First-principles data

Crystal & Symmetry & Case & Theory & Remark & Result \\
\hline
GeTe & No. 160 & polar rhombohedral structure, in compression along [0001], other stresses relaxed & r²SCAN & past the first instability in r2SCAN & true compressive stress (at 20% compressive strain) 6.64 GPa; true compressive stress (at 22% compressive strain) 6.86 GPa; true compressive stress (at 24% compressive strain) 7.30 GPa; true compressive stress (at 26% compressive strain) 7.82 GPa; true compressive stress (at 28% compressive strain) 8.35 GPa; true compressive stress (at 30% compressive strain) 8.94 GPa \\
Ru & No. 225 & compression ∥ [110], all other σ$_{ij}$ = 0 & GGA-PBEsol & the structure may change to another form before the highest stress; past the first instability in r2SCAN & true compressive stress (at 28% compressive strain) 325.1 GPa; true compressive stress (at 30% compressive strain) 395.1 GPa \\
TiSi$_2$ & No. 70 & C54 phase (b < a < c setting), uniaxial compressive stress along [100], all other stress components relaxed & GGA-PBEsol & past the peak, where the crystal may have given way; past the first instability in r2SCAN & true compressive stress (at 14.8% compressive strain) 70.4 GPa \\